DFT results

We ran DFT (PBEsol) on AgNO$_{3}$ (space group R3c, #161) and found that its bulk modulus is 29 GPa. In experiments on AgNO3 (Pbca), the bulk modulus is 28.8 GPa.
We ran rigid-ion Morse (force field) on Mg$_{2}$ScAl$_{3}$O$_{8}$ (space group R$\bar{3}$m, #166) and found that its bulk modulus is 195 GPa.
We ran PET-OMat-S (machine-learned potential) on MnPt$_{6}$Ni$_{5}$ (space group P4/mmm, #123) and found that its bulk modulus is 223 GPa.
When CoRu (space group Cmcm) is calculated with PET-OMat-S (machine-learned potential), the bulk modulus is 228 GPa.